Simulation summary

r2SCAN run on V2FeGe in Ama2 finished: DOS(EF) = 0.58 per eV per atom